DFT results

Formula	Theory	Remark	SD over sites of the vacancy-filling reaction energy per H atom, H2 gas as source, charge 0 before and +1 after filling, EF = E_CBM [eV]
substitutional H on an O site in amorphous indium tungsten oxide (In/W = 14/1)	HSE06	a learned potential made the glass; not checked against measurements; only 4 of 12 sites gave a value	0.45